{"compound": "BaO6PbZr2", "space_group": "Cm, #8", "method": "MACE-MPA-0 (machine-learned potential)", "energy of formation [eV per atom]": -2.98}
{"compound": "GaGe2SbTe5", "space_group": "P3m1, #156", "method": "r²SCAN", "remark": "doubtful: it includes the strain energy of another functional's geometry", "energy of formation [eV per atom]": -0.09}
{"compound": "Al2O6SrTi", "space_group": "Imm2, #44", "method": "r²SCAN", "remark": "doubtful: it includes the strain energy of another functional's geometry", "energy of formation [eV per atom]": -3.19}
{"compound": "ordered PbZr0.5Ti0.5O3", "space_group": "Amm2, #38", "method": "GGA-PBE", "energy of formation [eV per atom]": -2.41}
{"compound": "NbO4Ti", "space_group": "I-4m2, #119", "method": "GGA-PBE", "energy of formation [eV per atom]": -2.77}
{"compound": "GeSc2SnTe5", "space_group": "R3m, #160", "method": "rev-vdW-DF2", "energy of formation [eV per atom]": -0.73}
{"compound": "ordered Ga0.2Al0.8As", "space_group": "Imm2, #44", "method": "LDA", "energy of formation [eV per atom]": -0.43}
{"compound": "α-quartz-type aluminum phosphate", "method": "LAK", "remark": "doubtful: it includes the strain energy of another functional's geometry", "energy of formation [eV per atom]": -2.94, "measured": "formation enthalpy = -1734 kJ/mol (hexagonal, 298.15 K)"}
{"compound": "Mg6S5Se", "space_group": "P3m1, #156", "method": "PBE+D3(BJ)", "energy of formation [eV per atom]": -1.46}
{"compound": "CSiSn2", "space_group": "Cm, #8", "method": "r²SCAN", "energy of formation [eV per atom]": 0.58}
{"compound": "Al3As2P", "space_group": "Imm2, #44", "method": "GGA-PBE", "energy of formation [eV per atom]": -0.53}
{"compound": "10H-ZnS", "space_group": "P63mc", "system": "started as P63mc", "method": "GGA-PBEsol", "energy of formation [eV per atom]": -0.81, "measured": "ZnS (zinc blende, F-43m): formation enthalpy = -203 kJ/mol (298 K)"}
{"compound": "C2CdGeZr4", "space_group": "P-6m2, #187", "method": "GGA-PBE", "energy of formation [eV per atom]": -0.75}
{"compound": "CNTaTi", "space_group": "R3m, #160", "method": "SCAN", "remark": "doubtful: it includes the strain energy of another functional's geometry", "energy of formation [eV per atom]": -1.22}
{"compound": "Sr3Si2Sb4", "space_group": "C2/c", "method": "LDA", "remark": "doubtful: it includes the strain energy of another functional's geometry", "energy of formation [eV per atom]": -0.61}
{"compound": "N2ScY", "space_group": "P4/mmm, #123", "method": "r²SCAN", "energy of formation [eV per atom]": -2.03}
{"compound": "Cd6TeS2Se3", "space_group": "Cm", "method": "GGA-PBEsol", "energy of formation [eV per atom]": -0.45}
{"compound": "sulfur hexachloride", "space_group": "Im-3m, #229", "method": "LDA", "remark": "doubtful: it includes the strain energy of another functional's geometry", "energy of formation [eV per atom]": -0.22}
{"compound": "ordered Cd0.5Zn0.5Te0.5Se0.5", "space_group": "I2_12_12_1, #24", "method": "MACE-MPA-0 (machine-learned potential)", "energy of formation [eV per atom]": -0.57}
{"compound": "ordered Ga0.25Al0.75P", "space_group": "Cm, #8", "method": "SCAN", "remark": "doubtful: it includes the strain energy of another functional's geometry", "energy of formation [eV per atom]": -0.68}
{"compound": "Al3AsBiSb", "space_group": "P3m1, #156", "method": "r²SCAN", "energy of formation [eV per atom]": -0.24}
{"compound": "Ba3O9SnTi2", "space_group": "Cmm2, #35", "method": "r²SCAN", "energy of formation [eV per atom]": -3.14}
{"compound": "SiTiV", "space_group": "F-43m, #216", "method": "MACE-MPA-0 (machine-learned potential)", "energy of formation [eV per atom]": 0.34}
{"compound": "fluorite-type PtGa2", "space_group": "Fm-3m", "method": "revPBE", "energy of formation [eV per atom]": -0.58}